Calculated properties

trigonal TaNb6MoC4 (tantalum niobium molybdenum carbide) (P3m1) by DFT (PBEsol) -> volume 13.6 Å³ per atom
Co4RhNi (P-6m2) by DFT (PBEsol) (remark: without LO-TO splitting) -> top optical phonon 309 cm⁻¹